Simulation summary

WC in P6̄m2, isolated [21̄1̄0] nanowire with a diameter of 1.09 nm, made, 26 atoms per repeat, as W13C13, 300 K, current along the wire
functional: RPBE on rescaled r2SCAN geometries
remark: not checked against measurements; functionals differ widely on its moments; its moments gain little, and may vanish with more k-points; another spin state competes
ballistic conductance at -0.2 eV relative to the Fermi level: 5.63 G₀
ballistic conductance at -0.1 eV relative to the Fermi level: 6.77 G₀
ballistic conductance at +0.1 eV relative to the Fermi level: 8.06 G₀
ballistic conductance at +0.2 eV relative to the Fermi level: 8.75 G₀

Ag in Fm3̄m, isolated [100] nanowire with a diameter of 1.55 nm, made, 45 atoms per repeat, 300 K, current along the wire
functional: PBEsol on rescaled r2SCAN geometries
remark: not checked against measurements
ballistic conductance at -0.2 eV relative to the Fermi level: 16.5 G₀
ballistic conductance at -0.1 eV relative to the Fermi level: 17.3 G₀
ballistic conductance at +0.1 eV relative to the Fermi level: 19.6 G₀
ballistic conductance at +0.2 eV relative to the Fermi level: 16.6 G₀

Ta in Im3̄m, isolated [100] nanowire with a diameter of 1.52 nm, made, 33 atoms per repeat, 300 K, current along the wire
functional: RPBE on rescaled r2SCAN geometries
remark: not checked against measurements; a slightly lower magnetic state may exist
Sharvin conductance: 27.3 G₀
ballistic conductance per unit cross-sectional area: 1.15 ×10¹⁵ S/m²
per-area ballistic conductance ratio (G/A)/(G/A)_bulk: 0.659
fraction of bulk conductivity at the same constant scattering time: 0.426

CoAl in Pm3̄m, isolated [111] nanowire with a diameter of 1.26 nm, made, 54 atoms per repeat, as Al27Co27, 300 K, current along the wire
functional: GGA-PBEsol
remark: not checked against measurements; functionals differ widely on its moments; the k-mesh may miscount a channel
ballistic conductance at -0.2 eV relative to the Fermi level: 9.39 G₀
ballistic conductance at -0.1 eV relative to the Fermi level: 6.85 G₀
ballistic conductance at +0.1 eV relative to the Fermi level: 8.40 G₀
ballistic conductance at +0.2 eV relative to the Fermi level: 7.24 G₀

Al3Ti in I4/mmm, free-standing 0.61 nm diameter [110] nanowire, D022 structure, 10 atoms per repeat, as Al7Ti3, 300 K, current along the wire
functional: RPBE on rescaled r2SCAN geometries
remark: not checked against measurements
ballistic conductance at -0.2 eV relative to the Fermi level: 2.01 G₀
ballistic conductance at -0.1 eV relative to the Fermi level: 2.17 G₀
ballistic conductance at +0.1 eV relative to the Fermi level: 2.86 G₀
ballistic conductance at +0.2 eV relative to the Fermi level: 2.55 G₀

Co in P6₃/mmc, isolated [0001] nanowire with a diameter of 0.45 nm, made, 6 atoms per repeat, 300 K, current along the wire
functional: RPBE on rescaled PBEsol geometries
remark: not checked against measurements
ballistic conductance at -0.2 eV relative to the Fermi level: 3.10 G₀
ballistic conductance at -0.1 eV relative to the Fermi level: 3.49 G₀
ballistic conductance at +0.1 eV relative to the Fermi level: 4.95 G₀
ballistic conductance at +0.2 eV relative to the Fermi level: 5.00 G₀

TaAs in I41md, free-standing 1.64 nm diameter [100] nanowire, 42 atoms per repeat, as Ta21As21, 300 K, current along the wire
functional: r²SCAN
remark: not checked against measurements; partly reconstructed from the ideal cut; magnetic here, unlike the bulk, perhaps spuriously; functionals differ widely on its moments; its moments gain little, and may vanish with more k-points; the k-mesh may miscount a channel
Sharvin conductance: 4.57 G₀
ballistic conductance per unit cross-sectional area: 0.167 ×10¹⁵ S/m²
per-area ballistic conductance ratio (G/A)/(G/A)_bulk: 4.10
fraction of bulk conductivity at the same constant scattering time: 1.19
majority-spin fraction of the ballistic conductance: 50 %

Au in Fm3̄m, isolated [100] nanowire with a diameter of 1.07 nm, made, 21 atoms per repeat, 300 K, current along the wire
functional: r²SCAN
remark: not checked against measurements
Sharvin conductance: 10.9 G₀
ballistic conductance per unit cross-sectional area: 0.944 ×10¹⁵ S/m²
per-area ballistic conductance ratio (G/A)/(G/A)_bulk: 1.09
fraction of bulk conductivity at the same constant scattering time: 0.923

MoP in P6̄m2, isolated [0001] nanowire with a diameter of 0.59 nm, made, 6 atoms per repeat, as Mo3P3, 300 K, current along the wire
functional: RPBE on rescaled r2SCAN geometries
remark: not checked against measurements; very sensitive to the Fermi level
Sharvin conductance: 1.07 G₀
ballistic conductance per unit cross-sectional area: 0.300 ×10¹⁵ S/m²
per-area ballistic conductance ratio (G/A)/(G/A)_bulk: 0.407
fraction of bulk conductivity at the same constant scattering time: 0.504

W in Im3̄m, isolated [100] nanowire with a diameter of 1.7 nm, made, 45 atoms per repeat, 300 K, current along the wire
functional: r²SCAN
remark: not checked against measurements; the k-mesh may miscount a channel
ballistic conductance at -0.2 eV relative to the Fermi level: 21.0 G₀
ballistic conductance at -0.1 eV relative to the Fermi level: 20.0 G₀
ballistic conductance at +0.1 eV relative to the Fermi level: 26.0 G₀
ballistic conductance at +0.2 eV relative to the Fermi level: 25.5 G₀

NiSi in Pnma, isolated [100] nanowire with a diameter of 0.64 nm, made, 14 atoms per repeat, as Ni7Si7, 300 K, current along the wire
functional: RPBE on rescaled r2SCAN geometries
remark: not checked against measurements; partly reconstructed from the ideal cut; functionals differ widely on its moments
ballistic conductance at -0.2 eV relative to the Fermi level: 1.31 G₀
ballistic conductance at -0.1 eV relative to the Fermi level: 1.39 G₀
ballistic conductance at +0.1 eV relative to the Fermi level: 1.06 G₀
ballistic conductance at +0.2 eV relative to the Fermi level: 1.00 G₀

RhSi in Pnma, free-standing 0.62 nm diameter [001] nanowire, 14 atoms per repeat, as Rh7Si7, 300 K, current along the wire
functional: PBEsol on rescaled r2SCAN geometries
remark: not checked against measurements
ballistic conductance at -0.2 eV relative to the Fermi level: 0.704 G₀
ballistic conductance at -0.1 eV relative to the Fermi level: 1.06 G₀
ballistic conductance at +0.1 eV relative to the Fermi level: 1.34 G₀
ballistic conductance at +0.2 eV relative to the Fermi level: 1.35 G₀

NbP in I4₁md, isolated [110] nanowire with a diameter of 0.66 nm, made, 10 atoms per repeat, as Nb5P5, 300 K, current along the wire
functional: r²SCAN
remark: not checked against measurements; partly reconstructed from the ideal cut
Sharvin conductance: 3.50 G₀
ballistic conductance per unit cross-sectional area: 0.798 ×10¹⁵ S/m²
per-area ballistic conductance ratio (G/A)/(G/A)_bulk: 12.1
fraction of bulk conductivity at the same constant scattering time: 13.4

Pt in Fm3̄m, isolated [111] nanowire with a diameter of 1.25 nm, made, 55 atoms per repeat, 300 K, current along the wire
functional: r2SCAN on rescaled PBEsol geometries
remark: not checked against measurements
ballistic conductance at -0.2 eV relative to the Fermi level: 10.1 G₀
ballistic conductance at -0.1 eV relative to the Fermi level: 8.97 G₀
ballistic conductance at +0.1 eV relative to the Fermi level: 8.06 G₀
ballistic conductance at +0.2 eV relative to the Fermi level: 6.52 G₀

RuSi in Pm3̄m, isolated [100] nanowire with a diameter of 0.81 nm, made, 12 atoms per repeat, as Ru6Si6, 300 K, current along the wire
functional: PBEsol + non-self-consistent spin-orbit coupling on rescaled r2SCAN geometries
remark: not checked against measurements; functionals differ widely on its moments; its moments gain little, and may vanish with more k-points
Sharvin conductance: 5.93 G₀
ballistic conductance per unit cross-sectional area: 0.904 ×10¹⁵ S/m²
per-area ballistic conductance ratio (G/A)/(G/A)_bulk: 2.06
fraction of bulk conductivity at the same constant scattering time: 0.727

NbAs in I4₁md, isolated [100] nanowire with a diameter of 0.62 nm, made, 6 atoms per repeat, as Nb3As3, 300 K, current along the wire
functional: RPBE on rescaled r2SCAN geometries
remark: not checked against measurements
Sharvin conductance: 4.99 G₀
ballistic conductance per unit cross-sectional area: 1.24 ×10¹⁵ S/m²
per-area ballistic conductance ratio (G/A)/(G/A)_bulk: 23.2
fraction of bulk conductivity at the same constant scattering time: 25.6